r²SCAN run on Fe4TiSi3 (P4/mmm), +1% biaxial strain in the (001) plane finished: volume = 11 Å³ per atom
MACE-MPA-0 (machine-learned potential) run on As4BeSi2Zn (C2, No. 5) finished: volume = 21 Å³ per atom
PBEsol run on RuCoNi2 (Imm2), +0.75% uniaxial strain along [001] finished: volume = 11 Å³ per atom
HSE06 run on Mg4SeTe4Zn (Cm, No. 8) finished: volume = 31 Å³ per atom
vdW-DF-cx run on AsGa4N2P (Pmm2, No. 25) (remark: doubtful: it relaxed to a cell whose proportions differ from the given one's by over 8%) finished: volume = 19 Å³ per atom
SevenNet-0 (machine-learned potential) run on Y2MnPt3Si4 (P-4m2) finished: volume = 17 Å³ per atom
SCAN+rVV10 run on Au3Mn (Pm-3m, No. 221) (remark: not the ground state) finished: volume = 17 Å³ per atom
PBEsol run on MnPd9Ta2 (I4/mmm, No. 139) (remark: not the ground state) finished: volume = 15 Å³ per atom